Computed values

r2SCAN-D4/SMD//B3LYP-D4 run on aqueous cleavage of the Si-O bond of SiH2(SiH3)-OH (a cluster model of silicon) by acid hydrolysis with H3O⁺, associative attack at 1 molar etchant, with 3 more water molecules included explicitly (remark: this method missed its lab check; in ωB97M-V/SMD it lies below a neighboring minimum, so is no barrier from that side; probably too high, as the hydronium must stay beside the bond) finished: ΔG at 25 °C from the separated reactants to the first transition state (Si–O bond formation with hydrogen transfer) = 37.5 kJ/mol, free energy of the second transition state (Si–O bond breaking and hydrogen transfer) with respect to the isolated reactants at 25 °C = 44.6 kJ/mol
r2SCAN run on ordered Hf0.5Zr0.5O2 (space group No. 2), Rh(Hf), atomically ordered alloy (remark: this charge state isn't settled) finished: Bader charge on Rh for defect charge state q = +4 = 1.97 e
binary-encounter-Bethe (BEB) theory on G0W0 levels//ωB97X-D3(BJ) run on gaseous SiMe2(SH), name: dimethyl(sulfanyl)silicon (remark: not checked against measurements) finished: total EI cross section (8 eV) = 0.0566 Å², total EI cross section (10 eV) = 0.421 Å², total EI cross section (12 eV) = 1.21 Å², total EI cross section (15 eV) = 2.94 Å², total EI cross section (20 eV) = 6.52 Å², total EI cross section (30 eV) = 11.1 Å²
r2SCAN+rVV10 run on amorphous InGaZnO4 with a surface OH concentration of 6.9 per nm², reaction O-MoF5* + H2O → O-MoF4(OH)* + HF (co-reactant's ligand exchange; following O-H* + MoF6 → O-MoF5* + HF; the grafted Mo is bonded to one O and one OH of the surface), slab model with a 1.16 nm² lateral cell (remark: not checked against measurements; one patch of a glass that a learned potential made) finished: E_ads before reaction (negative = bound) = -1.03 eV, net reaction energy including product desorption, from separated reactants to separated products = 0.21 eV, ΔE_rxn from the separated reactants to the separated products, at the most favourable site found = -0.02 eV, E(adsorbed products) − E(separated reactants), before desorption = -0.64 eV, energy needed to release the adsorbed product into the gas phase = 0.85 eV
rev-vdW-DF2 run on clean TiN(100) surface, ordered monolayer of the phosphonic acid C11H23O3P (R-PO(OH)2 → RPO3H* + ½ H2, R = undec-10-enyl), areal density 3.2 nm⁻², 2-molecule supercell (remark: this kind of calculation missed its lab check; such changes were mostly too negative) finished: WF shift vs. uncoated substrate = 0.56 eV
r2SCAN run on cobalt grain boundary diffusion in fcc copper at the Σ9 (114)[1-10] symmetric tilt GB (remark: this method missed its lab check) finished: total activation energy for diffusion along [1-10] = 1.49 eV, total activation energy for diffusion along [22-1] = 1.59 eV, change in diffusion activation energy from bulk to boundary (direction of lowest activation energy) = -0.49 eV, Qgb,min − Q_bulk + E_seg = -0.50 eV
harmonic transition-state theory on optB88-vdW//rev-vdW-DF2 run on reaction MoCp2* + H* → Mo(Cp)* + CpH* on Mo(111) (remark: the same calculation in rev-vdW-DF2 missed its lab check on barriers; an adsorbate's ring lies on the surface, and has nearly left its metal; the saddle is only one stage's, and another may be higher; DFT didn't follow the whole path) finished: log10 of the forward rate coefficient in s⁻¹ per surface site at 200 °C, for unit coverages of the reactants = -2.4, log10 of the forward rate coefficient in s⁻¹ per surface site at 300 °C, for unit coverages of the reactants = 0.3, log10 of the forward rate coefficient in s⁻¹ per surface site at 400 °C, for unit coverages of the reactants = 2.1
r2SCAN run on Ru (space group No. 194), ordered substitutional alloy with Te occupying 1/16 of the Ru sites, modeled as electrically neutral Ru15Te in a P-6m2 cell (remark: good to about 1 Å³) finished: misfit volume per Te solute atom with respect to the pure host = 6.2 Å³
harmonic transition-state theory on r2SCAN+rVV10//rev-vdW-DF2 run on reaction IrCp(CO)2* → Ir(CO)2* + (Cp)* on Ir(111) precovered with 3.7 NH per nm², slab area 1.61 × 10⁻¹⁴ cm² per cell (remark: the same calculation in rev-vdW-DF2 missed its lab check on clean surfaces' barriers; the layer has a lower arrangement that the search missed; the search may have missed a lower arrangement of the layer; may be too fast, as any rise to the separated fragments isn't counted) finished: log10 of the reactive uptake coefficient at 300 °C, excluding site blocking by the layer = 0.0
LC-ωPBE-D3(BJ)/SMD//B3LYP-D4 run on HBr-mediated Ga–N bond scission in the GaN model cluster GaCl2(H2O)-NH2 in water, route starting with metal binding of the new group, in 1 M pre-associated etchant with 3 extra explicit solvent waters (remark: this method missed its lab check; includes the metal's uptake of water; the metal may hold too few waters) finished: Gibbs free energy change at 25 °C from the separated reactants to transition state 1 (Ga-Br bond-forming step) = 19.1 kJ/mol
collision-limit rate theory on ωB97M-V//ωB97X-D3(BJ) run on the gas-phase protolysis Mo(NH2)2Cl2 + NH3 → Mo(NH2)3Cl + HCl (remark: this method missed its lab check on rates; no saddle was found, and the real rate may be far lower; the pair may be trapped as a complex) finished: log10 of an upper bound on the high-pressure-limit rate coefficient in cm³ molecule⁻¹ s⁻¹ at 100 °C = -19.6, log10 of an upper bound on the high-pressure-limit rate coefficient in cm³ molecule⁻¹ s⁻¹ at 200 °C = -17.4, log10 of an upper bound on the high-pressure-limit rate coefficient in cm³ molecule⁻¹ s⁻¹ at 300 °C = -16.0, log10 of an upper bound on the high-pressure-limit rate coefficient in cm³ molecule⁻¹ s⁻¹ at 400 °C = -14.9
rev-vdW-DF2 run on alpha-cristobalite SiO2 (101) surface carrying 4.9 × 10¹⁴ single silanols/cm², band of the umbrella of CH3 bonded to N (6 modes per cell) at the reacting site after the step O-H* + HfCp(NMe2)3 → O-Hf(NMe2)3* + CpH, computational cell 1.6 nm² in area (remark: not checked against measurements; the product may have lower forms) finished: IR intensity per cell with the field normal to the surface = 0.8 km/mol